Simulation summary

slab model of the orthorhombic Pbcn Hf0.5Zr0.5O2 (100) surface (free-standing, 6 cation layers), Miller indices referred to a 4.9 × 5.7 × 5.2 Å cell, alternating Hf and Zr planes, 1 O replaced by NH per 30 Å² cell on each surface; HSE06 on r²SCAN+rVV10 geometries (remark: not checked against measurements; the bare film is only metastable; it may have no barrier to the lower form; only metastable); E(products) − E(reactants) per O replaced by NH when the bare slab reacts with NH3 and liberates H2O: 1.129 eV
a free-standing (101) film of 8 cation layers cut from polar orthorhombic (Pca21) HfO2, polar axis c, with 3 NH3 taken up on each face per 36 Å² cell; r²SCAN on r²SCAN+rVV10 geometries (remark: not checked against measurements; includes the effect of the field from its faces' net charge; the bare film is only metastable; it may have no barrier to the lower form; only metastable); energy of adsorption on the initially bare film, per NH3 (negative when energetically favoured): -1.063 eV